With RPBE+D3, we obtain for substitutional As on the Te site (As<sub>Te</sub>) in GaInSeTe in P-6m2 (1/8 substitution) (remark: doubtful: the moment doesn't fit the electron count, so bands are partly filled on this k-mesh) a cell spin magnetic moment of 0.548 Bohr magnetons and a highest spin magnetic moment among all atomic sites of 0.037 Bohr magnetons.

With r2SCAN, we obtain for Sb substituting for Hg in HgZn3S4 in P-4m2 (under +1.2% of biaxial strain in the (001) plane (on the ordered crystal's own axes), 1 in 4) a cell spin magnetic moment of 0.926 Bohr magnetons and a highest spin magnetic moment among all atomic sites of 0.232 Bohr magnetons.

Calculations on substitutional B on the Si site (B<sub>Si</sub>) (next to 4 N) in melilite-type La<sub>2</sub>N<sub>4</sub>O<sub>3</sub>Si<sub>3</sub> (dopant: B, 8.33%) with PBE+D3 yield a cell spin magnetic moment of 1 Bohr magnetons and a highest spin magnetic moment among all atomic sites of 0.177 Bohr magnetons.

With PBE, we obtain for substitutional Pb on the Ga site (Pb<sub>Ga</sub>) (site 2 of 3) in ordered Ga<sub>1.5</sub>Al<sub>0.5</sub>O<sub>3</sub> in Cm (1/9 substitution) (remark: doubtful) a cell spin magnetic moment of 0.926 Bohr magnetons.

Calculations on a neutral H interstitial defect (H<sub>i</sub>) in NiO<sub>6</sub>Sr<sub>2</sub>Te in I4/m (30 atoms per supercell) with PBE yield a cell spin magnetic moment of 5.034 Bohr magnetons and a highest spin magnetic moment among all atomic sites of 1.451 Bohr magnetons.

With LDA, we obtain for substitutional Sb on the Cd site (Sb<sub>Cd</sub>) in ordered Cd<sub>0.5</sub>Zn<sub>0.5</sub>S in Cmc2<sub>1</sub> (ε<sub>biaxial</sub> = -2%, strain plane (10-10) in the ordered-cell basis, Sb doping level 12.5%) (remark: doubtful) a cell spin magnetic moment of 0.365 Bohr magnetons and a highest spin magnetic moment among all atomic sites of 0.183 Bohr magnetons.

Calculations on substitutional F on the O site (F<sub>O</sub>) (site 1 of 3) in a sheet of AsO<sub>4</sub>P (1/16 substitution) with revPBE+D3(BJ) yield a cell spin magnetic moment of 1 Bohr magnetons and a highest spin magnetic moment among all atomic sites of 0.167 Bohr magnetons.

Calculations on substitutional Zn on the Mn site (Zn<sub>Mn</sub>) in MnS in I-4m2 (1/16 substitution) with r2SCAN+rVV10 yield a cell spin magnetic moment of 5 Bohr magnetons and a highest spin magnetic moment among all atomic sites of 4.134 Bohr magnetons.